Calculated properties

* Sn6SbAs2Te3 (space group C2/m): r2SCAN+rVV10 dNN(Sn–As) 2.89 angstrom, dNN(Sn–Sb) 3.02 angstrom, dNN(Sn–Te) 3.06 angstrom
* Ni-Pd-Pt compound NiPdPt4 (space group P4/mmm): r²SCAN dNN(Ni–Pt) 2.60 angstrom, dNN(Pd–Pd) 2.75 angstrom, dNN(Pt–Pt) 2.75 angstrom
* CoSbS3 (space group Pnma): r²SCAN dNN(Co–S) 2.24 angstrom, dNN(Sb–S) 2.51 angstrom
* La3Ag4Si2 (space group C2/m): r²SCAN dNN(Ag–Si) 2.58 angstrom, dNN(La–Ag) 3.23 angstrom, dNN(La–Si) 3.27 angstrom
* strontium magnesium hafnium oxide SrMg2Hf2O7 (space group I4/mmm): r²SCAN dNN(Hf–O) 2.03 angstrom, dNN(Mg–O) 2.08 angstrom, dNN(Sr–O) 2.92 angstrom
* CdI2-type TiCl2 (space group P-3m1): r2SCAN+U+rVV10 dNN(Ti–Cl) 2.56 angstrom
* Ca-La-Pt compound Ca3La3Pt4 (space group Amm2): r²SCAN dNN(Ca–Pt) 3.04 angstrom, dNN(La–Pt) 3.05 angstrom
* radium scandium uranium oxide Ra3Sc2UO9 (space group P-3m1): r²SCAN dNN(Sc–O) 2.06 angstrom, dNN(U–O) 2.09 angstrom, dNN(Ra–O) 2.94 angstrom
* C3H16Cd2N2O14S3 (space group P-1): r2SCAN+rVV10 dNN(H–O) 0.97 angstrom, dNN(N–H) 1.02 angstrom, dNN(H–C) 1.09 angstrom, dNN(S–O) 1.47 angstrom, dNN(Cd–O) 2.22 angstrom
* magnesium aluminum oxide Mg5Al7O16 (space group P2/m): r²SCAN dNN(Al–O) 1.89 angstrom, dNN(Mg–O) 1.94 angstrom
* Zn3TeO6 (space group P21/c): r²SCAN dNN(Te–O) 1.92 angstrom, dNN(Zn–O) 1.96 angstrom
* Sr-Mg-Cu compound SrMg4Cu (space group Pmma): r²SCAN dNN(Mg–Cu) 2.64 angstrom, dNN(Sr–Cu) 3.18 angstrom
* C11H19N4O4P (space group P-1): r2SCAN+rVV10 dNN(H–O) 1.01 angstrom, dNN(H–N) 1.03 angstrom, dNN(C–H) 1.09 angstrom, dNN(C–N) 1.34 angstrom, dNN(C–C) 1.39 angstrom, dNN(P–O) 1.51 angstrom
* cesium praseodymium protactinium selenide Cs2Pr2PaSe6 (space group C2/m): r2SCAN+rVV10 dNN(Pa–Se) 2.87 angstrom, dNN(Pr–Se) 2.99 angstrom, dNN(Cs–Se) 3.61 angstrom
* LiCaSbCl6 (space group P-31c): r2SCAN+rVV10 dNN(Li–Cl) 2.56 angstrom, dNN(Sb–Cl) 2.67 angstrom, dNN(Ca–Cl) 2.72 angstrom
* cesium strontium iridium chloride CsSrIrCl6 (space group P312): r2SCAN+rVV10 dNN(Ir–Cl) 2.36 angstrom, dNN(Sr–Cl) 2.87 angstrom, dNN(Cs–Cl) 3.42 angstrom
* anti-Th3P4-type Nd4Bi3: r2SCAN+rVV10 dNN(Nd–Bi) 3.21 angstrom
* rubidium silver fluoride Rb2AgF3 (space group C2/c): r²SCAN dNN(Ag–F) 2.13 angstrom, dNN(Rb–F) 2.74 angstrom
* Li2MnCrSe4 (space group P2/m): r²SCAN dNN(Cr–Se) 2.55 angstrom, dNN(Mn–Se) 2.59 angstrom, dNN(Li–Se) 2.73 angstrom
* AsTe5 (space group Cmmm): r2SCAN+rVV10 dNN(As–Te) 2.93 angstrom, dNN(Te–Te) 3.05 angstrom
* Ti3As (space group P42/n): r²SCAN dNN(Ti–As) 2.55 angstrom
* hafnium ruthenium palladium antimonide Hf2RuPdSb2 (space group I-42d): r²SCAN dNN(Hf–Ru) 2.71 angstrom, dNN(Ru–Sb) 2.71 angstrom, dNN(Pd–Sb) 2.75 angstrom
* Ag2SeO4 (space group I-42m): r²SCAN dNN(Se–O) 1.66 angstrom, dNN(Ag–O) 2.37 angstrom
* rubidium yttrium silver telluride RbY3Ag2Te6 (space group C2/m): r2SCAN+rVV10 dNN(Ag–Te) 2.72 angstrom, dNN(Y–Te) 3.02 angstrom, dNN(Rb–Te) 3.48 angstrom